## UCu₄Ag in F4̄3m, (100) surface, half a plane of Ag termination above 2 Cu
r²SCAN results
work function φ: 4.27 eV

## Ta₄Nb₅In in P4/mmm, (001) surface, In termination above Nb
r²SCAN results
work function φ: 3.76 eV

## Cd5TeS4 in I-4m2, S on Cd's site, site 4e at 0 0 0.19
HSE06 results
E(0/2-) - E_VBM: 1.35 eV
E_CBM - E(0/2-): 0.03 eV

## yttrium carbodiimide in C2/m, Zr-on-Y substitution
r2SCAN with HSE06 band edges results
remark: further charges may be stable
FWHM at 300 K of the luminescence from hole capture by a centre of charge 0: 0.48 eV

## AgBiSCl2 in Cmcm, interstitial Cl
r2SCAN with HSE06 band edges results
E(1+/1-) - E_VBM: 0.79 eV
E_CBM - E(1+/1-): 1.17 eV

## Mg₂AuAlSe₄ in I4̄2m, (001) surface, half a plane of Mg termination above 2 Se
r2SCAN+rVV10 results
displacement of surface magnesium atoms away from the middle of the slab: -2.20 Å

## Ge₃Se₄ in C2/m, (100) surface, half a plane of Ge termination above 2 Se
r²SCAN results
work function φ: 4.93 eV

## RbGe₃As₃ in Pnma, Se-on-As substitution, growth environment most conducive to this defect, lattice site 4c (0.12, 0.25, 0.42)
r2SCAN+rVV10 with HSE06 band edges results
defect formation energy at mid-gap: 1.12 eV

## Ac3NbO6Cl3 in P21/m
r²SCAN results
dNN(Nb–O): 1.97 Å
dNN(Ac–O): 2.51 Å
dNN(Ac–Cl): 3.01 Å

## RhPSe in P213, Se vacancy
r2SCAN with HSE06 band edges results
remark: further charges may be stable
zero-phonon transition energy for electron capture by the q = +1 defect: 1.10 eV
reorganisation energy λ for electron capture by a centre of charge +1: 0.22 eV
average phonon energy ⟨ħω⟩ for electron trapping at a defect of charge +1: 22 meV
lower bound on the Huang–Rhys factor S for electron capture in charge state +1: 9.9
configuration-coordinate crossing-point barrier for electron capture by the +1 charge state: 0.86 eV
peak photon energy emitted if electron capture by the +1 charge state is radiative: 0.88 eV

## MgCd₃Te₄ in Amm2, Li-on-Cd substitution, on the 4e position, fractional coordinates 0.5, 0.25, 0.25
HSE06 results
remark: further charges may be stable
E(1+/1-) - E_VBM: 0.10 eV
E_CBM - E(1+/1-): 1.82 eV

## Y3CuO6 in P-1, Y vacancy, site 2i at 0.39 0.47 0.73
HSE06 results
remark: further charges may be stable
E(1-/3-) - E_VBM: 1.85 eV
E_CBM - E(1-/3-): 0.41 eV

## sodium monouranate in Pbam, (110) surface, Na termination above O
r²SCAN results
energy of occupied surface states above the valence band maximum: 0.15 eV
empty surface state depth below EC: 0.16 eV
tensile surface stress τ averaged over in-plane directions: -0.2 N/m

## Pt₁₂Si₅ in I4/m, (100) surface, Pt termination above Si
r²SCAN results
work function φ: 5.26 eV

## Cu4Ti7S16 in R3m, (10-11) surface, ending in Cu over 3 S
r²SCAN results
work function φ: 5.41 eV

## Zr₃GeO₈ in I4̄2m
r2SCAN with HSE06 band edges results
p-type doping limit above the VBM: 1.55 eV
n-type doping limit (E_CBM − EF): 1.30 eV

## rubidium diuranate in P2₁/c, (100) surface, Rb termination above O, from the bulk band edges
r²SCAN results
ionisation energy: 3.18 eV

## Dy₂CuGe₆ in Amm2, (100) surface, Dy₂Ge₂ termination above CuGe₄
r²SCAN results
work function φ: 3.74 eV

## NaLuP₂S₆ in P1̄, (1̄12) surface, S (out of 3 S) termination above S, 2 S (out of 3 S) and S
r²SCAN results
energy of occupied surface states above the valence band maximum: 0.10 eV
tensile surface stress τ averaged over in-plane directions: 0.0 N/m

## MgCdSi₂P₄ in I4̄, (101) surface, half a plane of P termination above Cd, from the bulk band edges
HSE06 results
ionisation energy: 5.51 eV

## BiCu3S3 in P212121, interstitial Cu
r2SCAN with HSE06 band edges results
unpaired electron number in the q = +1 state: 0.00
unpaired electron number in the q = 0 state: 1
unpaired electron number in the q = -1 state: 0.00

## orthorhombic perovskite ytterbium chromite, (010) surface, O termination above Cr and, on the other side, YbO termination above O
r²SCAN results
γ_avg: 1.75 J/m^2
mean direction-averaged surface stress (tensile positive): 0.8 N/m

## Nd₁₀S₁₉ in P4₂/n, self-trapped hole (STH)
r²SCAN results
E_trap: 0.13 eV
level energy relative to the VBM (E − E_VBM): 0.59 eV
structural distortion energy ΔE_dist: 0.46 eV

## orthorhombic lanthanum scandate, neutral vacant Sc site, at the Sc-rich extreme
r²SCAN results
ΔEf: 13.93 eV